formula & system & functional & remark & result \\
\hline
single Na atom on freestanding pristine monolayer 1H-WSe2 & where it lands & r²SCAN+rVV10 & this method missed its lab check & distance from the sheet's mid-plane 3.75 Å \\
Zr single atom on defective free-standing graphene with one C vacancy & where it lands & r²SCAN+rVV10 & this method missed its lab check & distance from the sheet's mid-plane 1.56 Å \\
single Ru atom on unsupported pristine trigonal-prismatic (1H) monolayer WSe2 at 2% equibiaxial tensile strain & at the transition state for passing through & r²SCAN+rVV10 & - & distance from the sheet's mid-plane 0.00 Å; net atomic charge of Ru from Bader analysis 0.02 e; Hirshfeld spin moment of Ru 0.73 μ_B; total spin magnetic moment 2 μ_B; d_min(Ru–W) 2.42 Å; d_min(Ru–Se) 2.54 Å \\
Fe single atom on defective free-standing 1H-WSe2 monolayer with a seven-atom vacancy (1 W + its 6 Se neighbours) & where it lands & r²SCAN+rVV10 & this method missed its lab check & distance from the sheet's mid-plane 0.00 Å \\
one Ir atom on free-standing monolayer 1H-MoTe2 with one Mo vacancy & at the transition state for passing through & r²SCAN+rVV10 & - & distance from the sheet's mid-plane 1.86 Å; net atomic charge of Ir from Bader analysis -0.42 e; Hirshfeld spin moment of Ir 0.41 μ_B; total spin magnetic moment 1 μ_B; d_min(Ir–Te) 2.45 Å; E_def(sheet) 1.16 eV \\
one Al adatom on free-standing monolayer 1H-MoS2 with one Mo replaced by Re & at the transition state for passing through & r²SCAN+rVV10 & - & distance from the sheet's mid-plane 0.78 Å; net atomic charge of Al from Bader analysis 2.27 e; Hirshfeld spin moment of Al 0.00 μ_B; total spin magnetic moment 0 μ_B; d_min(Al–S) 2.10 Å; d_min(Al–Re) 2.32 Å \\
one Ne atom on unsupported pristine single-layer graphene & at the transition state for passing through & r²SCAN+rVV10 & bonds of the sheet break open & distance from the midplane of the sheet 0.00 Å; net atomic charge of Ne from Bader analysis -0.02 e; shortest distance between the guest Ne and the C atoms of the sheet 1.79 Å; pore widening, taken as the average in-plane shift of the nearest atoms away from the guest 0.21 Å; maximum atomic displacement Δr_max within the membrane 1.45 Å; sheet distortion energy ΔE_dist 11.21 eV \\
one iridium atom on an unsupported 1T-HfS2 monolayer with two sulfur vacancies, one on each side, at the closest possible distance & where it lands & r²SCAN+rVV10 & this method missed its lab check & distance from the sheet's mid-plane 1.53 Å \\
Na single atom on defective free-standing 1H-MoS2 monolayer with a seven-atom vacancy (1 Mo + its 6 S neighbours) & where it lands & r²SCAN+rVV10 & this method missed its lab check & distance from the sheet's mid-plane 1.69 Å \\
one Li atom on free-standing graphene with a divacancy whose 4 rim atoms are replaced by O & where it lands & r²SCAN+rVV10 & this method missed its lab check & distance from the sheet's mid-plane 0.01 Å \\
one Mg atom on free-standing pristine hexagonal bilayer SiO2 & where it lands & r²SCAN+rVV10 & this method missed its lab check & distance from the sheet's mid-plane 5.23 Å \\
single Ga adatom on a free-standing pristine InSe monolayer & at the transition state for passing through & r²SCAN+rVV10 & - & distance from the sheet's mid-plane 0.07 Å; net atomic charge of Ga from Bader analysis 0.09 e; Hirshfeld spin moment of Ga 0.14 μ_B; total spin magnetic moment 1 μ_B; d_min(Ga–In) 2.65 Å; E_def(sheet) 2.09 eV \\
one S atom on free-standing graphene with a six-atom hole (one ring) whose 6 rim atoms are replaced by O & at the transition state for passing through & r²SCAN+rVV10 & - & distance from the midplane of the sheet 0.01 Å; net atomic charge of S from Bader analysis -0.02 e; magnetic moment in the PAW sphere of S 1.14 μB; shortest distance between the guest S and the O atoms of the sheet 2.84 Å; maximum atomic displacement Δr_max within the membrane 0.02 Å; sheet distortion energy ΔE_dist 0.01 eV \\
Zn single atom on freestanding graphene with a one-hexagon pore whose 6 edge atoms are singly passivated by H & where it lands & r²SCAN+rVV10 & this method missed its lab check & distance from the sheet's mid-plane 2.53 Å \\
Ta adatom on free-standing 1H-phase MoS2 monolayer with three missing S columns about a single ring & at its deepest site & r²SCAN+rVV10 & - & distance from the sheet's mid-plane 0.46 Å; net atomic charge of Ta from Bader analysis 1.07 e; Hirshfeld spin moment of Ta 0.09 μ_B; total spin magnetic moment 1 μ_B; d_min(Ta–S) 2.39 Å; d_min(Ta–Mo) 2.54 Å \\
one Cr atom on free-standing graphene with a divacancy whose 4 rim atoms are alternately substituted by N and O & where it lands & r²SCAN+rVV10 & this method missed its lab check & distance from the sheet's mid-plane 0.01 Å \\
lone ruthenium (Ru) atom on free-standing monolayer h-BN with an isolated B vacancy, lattice stretched 6% in both in-plane directions & at the transition state for passing through & r²SCAN+rVV10 & - & distance from the sheet's mid-plane 0.00 Å; net atomic charge of Ru from Bader analysis 1.02 e; Hirshfeld spin moment of Ru 0.78 μ_B; total spin magnetic moment 1 μ_B; d_min(Ru–N) 1.83 Å; E_def(sheet) 0.37 eV \\
Hf single atom on freestanding graphene with a one-hexagon pore whose 6 edge atoms are singly passivated by H & at the transition state for passing through & r²SCAN+rVV10 & - & distance from the sheet's mid-plane 0.40 Å; net atomic charge of Hf from Bader analysis 1.45 e; Hirshfeld spin moment of Hf 1.20 μ_B; total spin magnetic moment 2 μ_B; d_min(Hf–H) 2.07 Å; d_min(Hf–C) 2.20 Å \\
one Pt atom on free-standing graphene with a hexavacancy (one ring removed) & where it lands & r²SCAN+rVV10 & this method missed its lab check & distance from the sheet's mid-plane 0.00 Å \\
Re (single atom) / free-standing 1L h-BN with tetravacancy (1 B + 3 adjacent atoms missing) & where it lands & r²SCAN+rVV10 & this method missed its lab check & distance from the sheet's mid-plane 0.26 Å \\
one Ag atom on suspended single-layer 1H-TaS2 with two vertically aligned S vacancies, one per face & at the transition state for passing through & rev-vdW-DF2 & - & distance from the sheet's mid-plane 0.02 Å; net atomic charge of Ag from Bader analysis -0.52 e; Hirshfeld spin moment of Ag 0.00 μ_B; total spin magnetic moment 0 μ_B; d_min(Ag–Ta) 2.53 Å; E_def(sheet) 1.37 eV \\
single Cu adatom on a free-standing pristine InSe monolayer & at the transition state for passing through & r²SCAN+rVV10 & - & distance from the sheet's mid-plane 1.43 Å; net atomic charge of Cu from Bader analysis 0.01 e; Hirshfeld spin moment of Cu 0.20 μ_B; total spin magnetic moment 1 μ_B; d_min(Cu–Se) 2.52 Å; d_min(Cu–In) 2.53 Å \\
single Ni atom on freestanding pristine monolayer 1H-MoSe2 & where it lands & r²SCAN+rVV10 & this method missed its lab check & distance from the sheet's mid-plane 2.57 Å \\
one In atom on free-standing graphene with a six-atom hole (one ring) whose 6 rim atoms each carry one F & at the transition state for passing through & r²SCAN+rVV10 & - & distance from the sheet's mid-plane 2.47 Å; net atomic charge of In from Bader analysis 0.79 e; Hirshfeld spin moment of In 0.03 μ_B; total spin magnetic moment 1 μ_B; d_min(In–F) 2.23 Å; E_def(sheet) 1.35 eV \\
Al adatom on freestanding h-BN monolayer with one B vacancy and 3 O substituents on its rim & at the transition state for passing through & r²SCAN+rVV10 & - & distance from the sheet's mid-plane 0.18 Å; net atomic charge of Al from Bader analysis 2.09 e; Hirshfeld spin moment of Al 0.34 μ_B; total spin magnetic moment 1 μ_B; d_min(Al–O) 1.79 Å; d_min(Al–B) 1.99 Å \\
one Bi atom on free-standing monolayer 1H-MoS2 with a 21.8° tilt boundary of pentagons and heptagons, with Mo-Mo bonds & where it lands & r²SCAN+rVV10 & this method missed its lab check & distance from the sheet's mid-plane 2.53 Å \\
one Cr atom on free-standing monolayer 1H-MoTe2 with one Mo vacancy & at its deepest site & r²SCAN+rVV10 & - & distance from the sheet's mid-plane 0.00 Å; net atomic charge of Cr from Bader analysis 0.86 e; Hirshfeld spin moment of Cr 2.42 μ_B; total spin magnetic moment 0 μ_B; d_min(Cr–Te) 2.68 Å \\
one Ag atom on a free-standing pristine PtS2 monolayer with the octahedral 1T structure & at the transition state for passing through & r²SCAN+rVV10 & the highest hop lies on one face, not in the crossing & distance from the sheet's mid-plane 1.67 Å; net atomic charge of Ag from Bader analysis 0.39 e; Hirshfeld spin moment of Ag 0.04 μ_B; total spin magnetic moment 1 μ_B; d_min(Ag–S) 2.38 Å; d_min(Ag–Pt) 2.60 Å \\
one Zr atom on unsupported monolayer 1H-MoS2 with a 21.8° tilt boundary of pentagon-heptagon pairs, S-S bonded & at the transition state for passing through & r²SCAN+rVV10 & - & distance from the sheet's mid-plane 1.56 Å; net atomic charge of Zr from Bader analysis 1.83 e; d_min(Zr–S) 2.35 Å; d_min(Zr–Mo) 2.95 Å; E_def(sheet) 2.82 eV \\
one Co atom on free-standing graphene with a single C vacancy whose 3 rim atoms are replaced by N & where it lands & r²SCAN+rVV10 & this method missed its lab check & distance from the sheet's mid-plane 1.13 Å \\
one Re atom on unsupported monolayer 1H-MoS2 with a 21.8° tilt boundary of pentagon-heptagon pairs, Mo-Mo bonded & where it lands & r²SCAN+rVV10 & this method missed its lab check & distance from the sheet's mid-plane 1.23 Å \\
one Mg atom on free-standing monolayer h-BN with a four-atom hole (one B and its three neighbours) & where it lands & r²SCAN+rVV10 & this method missed its lab check & distance from the sheet's mid-plane 2.67 Å \\